First-principles data

orthorhombic Cs$_2$Pb$_2$Cl$_5$Br in Cmmm by PET-OMat-S (machine-learned potential) (remark: without LO-TO splitting) -> highest optical phonon frequency at Γ 227 cm⁻¹